Computed values

We ran DFT-r2SCAN on a substitutional antimony impurity at the carbon site (Sb_C) in 2H-silicon carbide (sublattice concentration 1/24) (remark: doubtful) and found that its substitution energy is 8.53 eV. We ran LDA (VWN) on the (010) surface of WMo (space group Cmmm) (4.4 Å film) and found that its density of states within about 0.2 eV of the Fermi level is 1.053 states/eV per atom. When a sheet of WMoS3Te is calculated with DFT-PBEsol (remark: doubtful), the ionization energy is 5.95 eV. When orthorhombic AlHf3N (space group Cmcm) is calculated with rSCAN, the density of states within about 0.4 eV of the Fermi level is 0.446 states/eV per atom. We ran DFT (LDA) on a neutral interstitial hydrogen atom (H_i) in rock-salt scandium nitride (32 atoms per supercell) and found that its density of states within about 0.4 eV of the Fermi level is 0.068 states/eV per atom. We ran DFT (LDA) on the (0001) facet of hexagonal germania (film thickness 7.7 Å) and found that its ionization energy is 8.53 eV. We ran DFT-HSE06 on the (110) surface of SrCaPBr (space group P4/mmm) (6.1 Å film) and found that its calculated band gap is 1.73 eV. When a neutral carbon vacancy defect (Va_C) (next to 3 Ga and 1 V) in rhombohedral VGaC2 (space group R3m) (28 atoms per supercell) is calculated with DFT-PBE (remark: doubtful: the moment doesn't fit the electron count, so bands are partly filled on this k-mesh), the calculated widest gap near the Fermi level is 0.576 eV and the calculated gap between filled and empty levels is 0.000 eV.